Calculated properties

With LAK ΔSCF on r²SCAN geometries, we obtain for an O atom (of a hydroxyl; neighbours Zn at 2.25 Å (which has 5 O), In at 2.33 Å (6 O), In at 2.48 Å (5 O); H at 0.969 Å; 0.97 Å from the defect) at interstitial H (charge +1; as a hydroxyl; nearest metals Zn at 2.6 Å, In at 2.8 Å, Zn at 2.8 Å, In at 2.9 Å and Ga at 3.0 Å) in amorphous 5:1:3 indium-gallium-zinc oxide (remark: a learned potential made the glass; includes a lasting rearrangement of the glass; without the cell's charged background, about 0.2 eV higher per unit of positive charge) an O 1s core-level shift (CLS) from the mean O binding energy in the pristine film of 1.34 eV.

With harmonic transition-state theory on rev-vdW-DF2, we obtain for the dissociation step *RuH(PF2) → *RuH + *PF2 on the (0001) facet of Ru (remark: this method missed its lab check on barriers) a log10(k_1/s⁻¹), forward step, T = 200 °C of 8.6, a log10(k_1/s⁻¹), forward step, T = 300 °C of 9.4, a log10(k_1/s⁻¹), forward step, T = 400 °C of 9.9 and a log10 of the reverse rate coefficient in s⁻¹ per surface site at 300 °C, for unit coverages of the reacting species of 10.5.

With rev-vdW-DF2, we obtain for antiparallel bilayer SnS2 halfway between the AbC AcB and AbC BaC stackings (-4% equibiaxial strain, bottom-up stacking notation, uppercase anions) (remark: not checked against measurements; sensitive to the choice of valence shells) an E_tot − E_tot(AbC AcB stacking) of 14.63 meV per unit cell and a van der Waals gap (distance between facing atomic planes) of 3.133 Å.

With r²SCAN ΔSCF on r²SCAN+rVV10 geometries, we obtain for a C atom (in CO2; bonded to 2 O, and to C of the surface) of reacted CO2 (turned into C2H3O2 (with CH3 from the slab, on Si)) on Si(111), with one CH3 on each top Si atom (coverage 0.87 per nm²) (remark: not checked against measurements; other products may be lower; less sure, as electrons probably drifted into a level that the hole pulls down) a C 1s core-level shift with respect to C bound to 2 O atoms in gaseous CO2 of -5.54 eV and a final-state effect on the C 1s core-electron binding energy shift from C bonded to 2 O in gaseous CO2 of -4.14 eV.

With ωB97M-V//ωB97X-D3(BJ), we obtain for the gas-phase dissociation AlH2(AsH3)⁺ → AlH2 + AsH3⁺ (remark: not checked against measurements) a ΔE_diss(0 K) of 4.28 eV.

Calculations on diffusion of the O(N)-V(N) complex in wurtzite aluminium nitride (path: the lowest for long-range travel within one plane, charge +2) with HSE06 (remark: the pair may not be bound; a rival form or path lies close; not checked against measurements) yield a lowest principal component of the activation elastic dipole tensor, transition state minus the orientation average of the ground state (positive if the crystal expands) of -4.1 eV, an intermediate principal component of the activation elastic dipole, saddle point minus orientation-averaged ground state (positive if it expands the crystal) of 1.2 eV and a max. principal value of the migration dipole tensor, transition state minus orientational average of the ground state (> 0 for expansion) of 11.7 eV.

With RPBE on r²SCAN geometries, we obtain for Mo migration by the vacancy mechanism in TiSi2 (Fddd) (on Ti's site, paired with a vacancy of Ti, axes a < b < c) (remark: the same calculation in r2SCAN missed its lab check) an activation energy of diffusion at a fixed vacancy concentration of 4.74 eV.

Calculations on an O atom (bonded to 2 Ga and 1 Zn at 1.83 to 1.92 Å) in amorphous InGaZnO4 (cooled at 270 K/ps) (defect-free, quenched sample 8) with HSE06 on r²SCAN geometries (remark: such values missed their lab check; a learned potential made the glass) yield an oxygen-17 quadrupolar coupling C_Q of 4.77 MHz.

Calculations on the reactant complex of the gas-phase ligand exchange Rh(CH2CHCH2)(CO)2 + Si2H6 → RhH(CO)2 + CH2CHCH2SiH2SiH3 (singlet) with ωB97X-D3(BJ) yield an entropy change from the isolated reactants at 298 K and 1 bar of -172.7 J/(mol K), a length of the shorter additional bond between the reactants (Rh-Si) of 2.36 Å, a MBO(Rh–Si) for the shorter additional inter-reactant bond of 0.78, a Rh···Si separation in the longer of the additional bonds joining the reactants of 2.39 Å, a Rh–Si Mayer bond order (longer extra bond linking the reactants) of 0.78 and a sum of Hirshfeld atomic charges Σq over the fragment from reactant 1 of 0.26 e.

Calculations on the gas-phase reaction PtCl2(PMe3)2 → PtCl2(PMe3) + PMe3 with PBE0-D3(BJ) yield a Pt-P internuclear distance to the outgoing ligand in the undissociated reactant of 2.292 Å, a total Wiberg-Mayer bond order to the dissociating ligand of 0.53, a relaxed force constant of the breaking bond of 178 N/m, a q_Bader(leaving ligand) in the reactant of 0.43 e and a non-ZPE-corrected dissociation energy to fragments in their unrelaxed geometries of 261 kJ mol⁻¹.

Calculations on bis(ethylcyclopentadienyl)ruthenium adsorbed on a full inhibitor layer of bis(dimethylamino)dimethylsilane (bound by SiMe2(NMe2)2 + H* → SiC4H12N* + C2H7N; 0.7 per nm²) on methylated a-SiO2 (SiOCH model) with 2.8 Si-CH3 and 1.4 OH per nm² (1.45 nm² surface unit cell) with transition-state theory on HSE06-D3(BJ)//r²SCAN+rVV10 (remark: not checked against measurements; one patch of a glass that a learned potential made; the slab may have a lower form; with estimated vibrations) yield an Arrhenius desorption activation energy of the intact molecule at 250 °C of 0.75 eV, a log10(k_des/s⁻¹) for molecular desorption at 150 °C of 9.2, a log10(k_des/s⁻¹) for molecular desorption at 250 °C of 11.0 and a log10(k_des/s⁻¹) for molecular desorption at 350 °C of 12.1.

Calculations on the reaction C2H2N3* + H* → triazole at a full inhibitor layer of 1,2,4-triazole (bound by triazole + OH* → C2H2N3* + H2O; 4.2 per nm²) on amorphous HfO2 with 6.7 OH/nm² (1.19 nm² surface unit cell) with transition-state theory on optB88-vdW//r²SCAN+rVV10 (remark: r2SCAN+rVV10 missed its lab check on layers' densities and losses; one patch of a glass that a learned potential made; other bonds change too; the loss may only thin the layer) yield a log10 of the net rate per site in s⁻¹ at 150 °C, ignoring competing reactions of -1.7, a log10 of the net rate per site in s⁻¹ at 250 °C, ignoring competing reactions of 2.1, a log10 of the net rate per site in s⁻¹ at 350 °C, ignoring competing reactions of 4.5 and a log10 of the net rate per site in s⁻¹ at 450 °C, ignoring competing reactions of 6.2.

Calculations on a C atom (bonded to 3 H and N; one of 8 alike) of intact adsorbed Hf(NMe2)4 on bare β-Si3N4(0001) (coverage 0.67 per nm²) with PBEsol ΔSCF on r²SCAN+rVV10 geometries (remark: its lab check passed, but had no case like this; the surface is metastable, as it has a lower form; partly dissociated, with a bond stretched by over 18%) yield a C 1s binding energy (referenced to the vacuum level of the adsorbate-free surface, calibrated to one measured line) of 291.23 eV.

With r²SCAN+rVV10, we obtain for a shorted capacitor of wurtzite AlN (0001) between Cu(111) electrodes (8 cation planes thick, fcc Cu strained to fit the film, abrupt single-domain model, planes counted from the interface that the polarization points away from) (remark: not checked against measurements) a mean net Bader charge on the cations of cation layer 1 of 2.41 e, a mean net Bader charge on the cations of cation layer 2 of 2.41 e, a mean net Bader charge on the cations of cation layer 3 of 2.41 e, a mean net Bader charge on the cations of cation layer 4 of 2.41 e, a mean net Bader charge on the cations of cation layer 5 of 2.41 e and a mean net Bader charge on the cations of cation layer 6 of 2.41 e.

With r²SCAN + T-matrix and Boltzmann transport, we obtain for Ta on In's site in zinc-blende InP (F-43m) (charge +2, no free-carrier scattering, 1e20 defects/cm³, 300 K, relaxation-time approximation) (remark: this method missed its lab check on dopants that give free carriers; the defect's scattering is probably a little low) a cut-off frequency below which phonon modes account for 50% of the lattice heat conduction of 1.1 THz and a phonon MFP Λ at κ_cum/κ_L = 50% of 390 nm.

With scalar-relativistic r²SCAN, we obtain for the Ar–Te pair (neutral atoms, isolated) (lowest electronic state found, unrestricted calculation) a mean-square total spin ⟨S²⟩ at a distance of 3.25 Å of 2.01 and a mean-square total spin ⟨S²⟩ at a distance of 3.5 Å of 2.01.